Simulation summary

| Formula | Space group | Theory | Remark | E_f [eV per atom] |
|---|---|---|---|---|
| In₂Al₂PSb₃ | Pmm2 | PBEsol+D3(BJ)+SOC | - | -0.06 |
| intermetallic Mg₂PtZn | P6₃/mmc | PBEsol | - | -0.52 |
| Mg2HgS3 | Cc | LDA | doubtful: it includes the strain energy of another functional's geometry | -1.08 |
| WMo₂C₃ (tungsten molybdenum carbide) | Cm | r2SCAN+SOC | - | -0.21 |
| NaAgTe (sodium silver telluride) | P6₃/mmc | vdW-DF3-opt1 | doubtful: it includes the strain energy of another functional's geometry | -0.50 |
| AgBC4N4 | P-43m | r2SCAN | - | 0.26 |
| MgCrF₆ (magnesium chromium fluoride) | R-3 | MS-PBEl | doubtful: it includes the strain energy of another functional's geometry | -2.76 |
| intermetallic Ti₂Mo₂Rh | I4/mmm | PBEsol | - | -0.48 |
| Ba₂Ge₃Si | P-6m2 | AM05 | doubtful: it includes the strain energy of another functional's geometry | -0.44 |
| LaInSe3 | P21/m | PBEsol | - | -1.20 |
| intermetallic WMo | P2₁/m | GAM | - | 0.00 |
| KLaHf₂O₆ (potassium lanthanum hafnium oxide) | C2/m | MACE-MPA-0 (machine-learned potential) | - | -3.36 |
| KLi₃AgNBr₂ | R3m | PET-OMat-S (machine-learned potential) | - | -0.85 |
| Cu₄SnSiS₆ | Cm | SCAN | doubtful: it includes the strain energy of another functional's geometry | -0.48 |
| K4InBr5 | I4/m | PBEsol | - | -1.62 |
| In3Al3P5N | P3m1 | PBEsol | - | -0.33 |
| HfZrPtS₆ (hafnium zirconium platinum sulfide) | Cm | rVV10 | - | -1.24 |
| TaW₂MoP₄ (tantalum tungsten molybdenum phosphide) | Pmm2 | r2SCAN | - | -0.63 |
| MgYInSiO₆ | R3 | HSE06 | - | -2.69 |
| BaTiP2O8 | P-3m1 | PBEsol | - | -2.80 |
| intermetallic CaLaRh₂ | P4/mmm | LDA | - | -0.46 |
| Hf3MoSi2 | Cmmm | HSE06 | - | -0.49 |
| Cs₄SSe | P4/mmm | HSE06 | doubtful: it includes the strain energy of another functional's geometry | -1.13 |
| Ge11C5 | P3m1 | HSE06 | doubtful: it includes the strain energy of another functional's geometry | 1.14 |